## ZrPd9Sb2 (P4/mmm), neutral O interstitial defect, 24-atom cell, from the pure elements
hybrid DFT (HSE06) results
remark: doubtful: it includes the strain energy of another functional's geometry
formation enthalpy: -0.7 eV

## YPdBC (P4/nmm), neutral vacant B site, 32-atom cell, from the pure elements
hybrid DFT (HSE06) results
remark: doubtful: it includes the strain energy of another functional's geometry
formation enthalpy: 2.5 eV

## Ga4N2PSb (Pmm2), neutral Ga-on-P antisite defect, 32-atom cell, from the pure elements
DFT-PBEsol results
formation enthalpy: 1.2 eV

## NbPdCu4 (F-43m), neutral vacant Cu site, 24-atom cell, from the pure elements
rev-vdW-DF2 results
remark: doubtful: it includes the strain energy of another functional's geometry
formation enthalpy: 0.6 eV

## In3N2As (Cm), neutral vacant In site (site 6 of 6), 36-atom cell, from the pure elements
DFT-PBEsol results
formation enthalpy: 1.5 eV

## Ti2RhNiSb2 (R3m), neutral vacant Ti site (10-fold site), 24-atom cell, from the pure elements
TM results
remark: doubtful: it includes the strain energy of another functional's geometry
formation enthalpy: 0.3 eV

## Fe4NiGa2 (R-3m), neutral C interstitial defect, 28-atom cell, from the pure elements
hybrid DFT (HSE06) results
remark: doubtful: it includes the strain energy of another functional's geometry
formation enthalpy: 2.1 eV

## Ti2Co3Al (P4/mmm), neutral vacant Co site (next to 4 Al and 4 Ti), 24-atom cell, from the pure elements
DFT (r2SCAN) results
formation enthalpy: 1.9 eV

## RbVOBr4 (C2), neutral H interstitial defect, 28-atom cell, from the pure elements
HSE06+D3(BJ) results
remark: doubtful: it includes the strain energy of another functional's geometry
formation enthalpy: -0.8 eV

## Y5Zr3N8 (R-3m), neutral Zr vacancy, 32-atom cell, from the pure elements
PET-OMat-S (machine-learned potential) results
formation enthalpy: 5.3 eV

## Ba2SrZn2Ga2 (R-3m), neutral vacant Ba site, 28-atom cell, from the pure elements
hybrid DFT (HSE06) results
remark: doubtful: it includes the strain energy of another functional's geometry
formation enthalpy: 1.9 eV

## HfPtGe (Pnma), neutral H interstitial defect, 24-atom cell, from the pure elements
DFT-PBEsol results
formation enthalpy: 0.4 eV

## Nb2WSi6 (C222), neutral Nb vacancy, 36-atom cell, from the pure elements
r²SCAN+SOC results
remark: doubtful: it includes the strain energy of another functional's geometry
formation enthalpy: 3.6 eV

## MgHfO3 (R-3), neutral Hf-on-Mg antisite defect, 40-atom cell, from the pure elements
DFT-PBEsol results
formation enthalpy: 2.2 eV

## CrGa3 (P4_2/mnm), neutral Ga-on-Cr antisite defect, 32-atom cell, Ga-rich
DFT-PBEsol results
formation enthalpy: 1.4 eV

## Ni2AuGa (P4/mmm), neutral vacant Au site, 32-atom cell, from the pure elements
DFT-PBEsol results
formation enthalpy: 1.8 eV

## ordered LaRh2Ge1.5Si0.5 (P-4m2), neutral vacant La site, 30-atom cell, from the pure elements
hybrid DFT (HSE06) results
remark: doubtful: it includes the strain energy of another functional's geometry
formation enthalpy: 4.8 eV

## Cs4SrSn3Se9 (R3), neutral O interstitial defect, 34-atom cell, from the pure elements
SevenNet-l3i5+D3(BJ) (machine-learned potential) results
formation enthalpy: -0.6 eV

## Ga2Al3PAs4 (Imm2), neutral Al-on-Ga antisite (next to 4 As), 30-atom cell, from the pure elements
MACE-MPA-0 (machine-learned potential) results
formation enthalpy: -0.3 eV

## NbMo3S4Se4 (P-6m2), neutral vacant Se site (next to 3 Mo), 36-atom cell, from the pure elements
HSE06+D3(BJ) results
remark: doubtful: it includes the strain energy of another functional's geometry
formation enthalpy: 3.8 eV

## scheelite-type UGeO4, neutral vacant Ge site, 24-atom cell, from the pure elements
DFT (r2SCAN) results
formation enthalpy: 1.7 eV

## ordered SrRhGe0.5Si0.5 (P4mm), neutral Si interstitial, 24-atom cell, from the pure elements
r²SCAN+rVV10 results
formation enthalpy: -0.1 eV

## ZrNi3Ge2Si2 (Pm), neutral Ni-on-Zr antisite, 32-atom cell, from the pure elements
hybrid DFT (HSE06) results
remark: doubtful: it includes the strain energy of another functional's geometry
formation enthalpy: 2.2 eV

## RhPdCuAl (F-43m), neutral Rh-on-Pd antisite defect, 32-atom cell, from the pure elements
N12 results
formation enthalpy: 0.4 eV